When a substitutional Er impurity in cubic diamond (C) (charge -1, no free-carrier scattering) is calculated with PBEsol (partly with r2SCAN force constants) + T-matrix and Boltzmann transport (remark: the same calculation in r2SCAN missed its lab check on dopants that give free carriers; from a small supercell, whose images affect the defect strongly), the lattice contribution to the thermal conductivity at 300 K with 1 × 10¹⁷ defects per cm³ is 2280 W/(m·K), the κ_lat(300 K) at a defect concentration of 1×10¹⁸ cm⁻³ is 2090 W/(m·K), the phonon thermal conductivity at 300 K and a defect density of 1 × 10¹⁹ cm⁻³ is 1350 W/(m·K), the lattice heat conductivity for 1 × 10²⁰ defects per cubic centimetre at 300 K is 364 W/(m·K) and the lattice thermal conductivity κL (300 K, 1e21 defects/cm³) is 59.6 W/(m·K).

When the B_Ga defect in ZnInGaO₄ (R3m) (ordered host, 1×10²⁰ defects per cm³ in charge state 0) is calculated with PBEsol (partly with r2SCAN force constants) + T-matrix and Boltzmann transport (remark: the same calculation in r2SCAN missed its lab check; the real, disordered material conducts heat much less well), the 300 K lattice thermal conductivity k⊥c is 20.7 W/(m·K) and the c-axis lattice thermal conductivity κL at 300 K is 16.7 W/(m·K).

We ran HSE06 (partly with r2SCAN force constants) + T-matrix and Boltzmann transport on the Gd_Si defect in 3C-SiC (F4̄3m) (charge state -1, free-carrier scattering neglected) (remark: the same calculation in r2SCAN missed its lab check on dopants that give free carriers; the defect's scattering is probably a little low; from a small supercell, whose images affect the defect strongly) and found that its lattice contribution to the thermal conductivity at 300 K with 1 × 10¹⁷ defects per cm³ is 536 W/(m·K), its κ_lat(300 K) at a defect concentration of 1×10¹⁸ cm⁻³ is 507 W/(m·K), its phonon thermal conductivity at 300 K and a defect density of 1 × 10¹⁹ cm⁻³ is 388 W/(m·K) and its lattice heat conductivity for 1 × 10²⁰ defects per cubic centimetre at 300 K is 172 W/(m·K).

We ran HSE06 (partly with r2SCAN force constants) + T-matrix and Boltzmann transport on the Rh_Al defect in sapphire (Al₂O₃) (charge state 0, orientational average) (remark: the same calculation in r2SCAN missed its lab check) and found that its lattice contribution to the thermal conductivity at 300 K with 1 × 10¹⁷ defects per cm³ is 37.3 W/(m·K), its κ_lat(300 K) at a defect concentration of 1×10¹⁸ cm⁻³ is 37.2 W/(m·K), its phonon thermal conductivity at 300 K and a defect density of 1 × 10¹⁹ cm⁻³ is 36.3 W/(m·K), its lattice heat conductivity for 1 × 10²⁰ defects per cubic centimetre at 300 K is 30.3 W/(m·K) and its lattice thermal conductivity κL (300 K, 1e21 defects/cm³) is 16.6 W/(m·K).